crystal, symmetry, case, method, result
inverse perovskite Sr3SnO, -, ε_biax = -1.2% in the (001) plane, N12, energy relative to the unstrained structure 2.984 meV per atom; mean in-plane stress σ∥ (positive = tensile) -1.346 GPa
Li2MgBr2Cl2, Cmmm, -, WC, formation energy per atom -1.89 eV/atom